Computed values

compound & symmetry & case & method & result \\
\hline
Li$_3$LaBi$_2$ & No. 164 & - & r2SCAN+rVV10 & shear modulus 30 GPa; E-modulus 72 GPa \\
Ba$_2$SrV$_2$O$_8$ & No. 166 & compare: mixture & DFT-PBE & band-gap energy calculated with the Perdew–Burke–Ernzerhof functional 3.68 eV \\
Zr$_2$(CN$_2$)N$_2$ & No. 164 & - & r2SCAN+rVV10 & cell volume per atom 12.5 Å3/atom \\
K$_2$NiMnCl$_6$ & No. 83 & - & r2SCAN+U fit to orders, Monte Carlo & T_N from exchange constants fitted to spin-configuration energies 196 K \\